Simulation summary

| Compound | Space group | Theory | Remark | Formation energy from the elements [eV atom⁻¹] |
|---|---|---|---|---|
| AgInSeTe | R3m | MACE-MPA-0 (machine-learned potential) | - | -0.31 |
| TaSe2 | R-3m | BEEF-vdW | - | -0.74 |
| HfCuGa | Pnma | SevenNet-0 (machine-learned potential) | - | -0.41 |
| Rb₃NbSe₃Te | Cc | PET-OMAD-S+D3(BJ) (machine-learned potential) | - | -0.95 |
| LaAg5 | F-43m | HSE06 | - | -0.20 |
| ZnAl₂GeO₆ | P4/mmm | r2SCAN | - | -1.03 |
| Zn₂Cd₂SSe₃ | P4̄2₁m | PBEsol | - | -0.63 |
| UIn | P4/mmm | HSE06 | doubtful: it relaxed to a cell whose proportions differ from the given one's by over 8% | -0.10 |
| lithium hexafluoroplatinate(IV) | Fm3̄m | r2SCAN | - | -2.04 |
| MgNbRh₂ | Fm3̄m | AM05 | - | -0.43 |
| InGa3PNBi2 | Pmm2 | r2SCAN | - | -0.06 |
| ScZrTaO₆ | P4₂nm | PBEsol | - | -3.31 |
| In₂Ga₃As₂Bi₃ | Imm2 | SevenNet-0 (machine-learned potential) | - | -0.08 |
| BeAg₂SiTe₄ | I4̄2m | HSE06 | doubtful: it includes the strain energy of another functional's geometry | -0.19 |
| ZrGaAl₂ | P4/mmm | LDA | - | -0.51 |
| Co₂Ag₂CuNi | C2/m | PBEsol | - | 0.27 |